Task: estimate the rSCAN result for wurtzite SiGe (space group P63mc, hexagonal).
Answer: ΔH_f 0.04 eV per atom

Q: What does MACE-MPA-0 (machine-learned potential) give for Pt2Hf2SSe7 (space group P3m1, trigonal) (remark: doubtful: it includes the strain energy of another functional's geometry)?
A: The ΔH_f is -0.88 eV per atom.

Q: What does r2SCAN+rVV10 give for Si3N2P2 (space group P21/m) (remark: doubtful: it includes the strain energy of another functional's geometry)?
A: The ΔH_f is -0.47 eV per atom.

Q: What does DFT (PBE) give for VZr2HfO8 (space group Pmm2, orthorhombic)?
A: The ΔH_f is -3.07 eV per atom.

Task: estimate the PET-MAD-S 1.6 (machine-learned potential) result for V3Cu2S6Te (space group P-62m, hexagonal).
Answer: ΔH_f -0.79 eV per atom

Task: estimate the r2SCAN+rVV10 result for Co4NbTi (space group Pmma, orthorhombic) (remark: doubtful: it includes the strain energy of another functional's geometry).
Answer: ΔH_f -0.12 eV per atom

Q: What does MACE-MPA-0 (machine-learned potential) give for Na2Hg (space group I4/mcm)?
A: The ΔH_f is -0.19 eV per atom.

Q: What does rVV10 give for Sb6TeSe5 (space group P3m1, trigonal) (remark: doubtful: it includes the strain energy of another functional's geometry)?
A: The ΔH_f is -0.17 eV per atom.

Q: What does DFT (PBE) give for ZrAl2SrO6 (space group R32, rhombohedral) (remark: doubtful: it includes the strain energy of another functional's geometry)?
A: The ΔH_f is -2.99 eV per atom.

Task: estimate the revTPSS result for PtMnAs (space group P42/mmc, tetragonal) (remark: doubtful: it includes the strain energy of another functional's geometry).
Answer: ΔH_f -0.11 eV per atom

Task: estimate the PET-MAD-S 1.6 (machine-learned potential) result for ScBa6Na (space group P-6m2, hexagonal).
Answer: ΔH_f 0.20 eV per atom

Q: What does PBE+D3(BJ) give for AuSbO2 (space group P4mm, tetragonal) (remark: doubtful)?
A: The ΔH_f is -0.43 eV per atom.